Calculated properties

Pb5STe4(010) surface (C2/m), t_film = 9.0 Å by r2SCAN meta-GGA => electron affinity (EA) 3.6 eV
Se3Ti2(10-11) surface (R-3c), t_film = 5.2 Å by r2SCAN meta-GGA => electron affinity (EA) 4.7 eV
BiBr3 (P21/c), sheet, 1 layer by r²SCAN+D3(BJ) => electron affinity (EA) 4.1 eV
GaIn2P2Sb(010) surface (Imm2), t_film = 18.8 Å by HSE06 hybrid DFT => electron affinity (EA) 3.7 eV
HfZrTi2S8 (C2/m), sheet, 1 layer by r²SCAN+D3(BJ) => electron affinity (EA) 5.7 eV
Ag2CdSiS4 (I-42m), (100) surface, 5.5 Å film by DFT-LDA => electron affinity (EA) 3.8 eV
Hf2PtSe4Te2, neutral vacancy on the Te sublattice (next to 3 Hf) in a sheet, 27-atom simulation cell by mTASK (remark: doubtful) => electron affinity (EA) 4.5 eV
Ba2HgSb2(100) surface (Cmc21), t_film = 7.3 Å by GGA-PBEsol => electron affinity (EA) 3.1 eV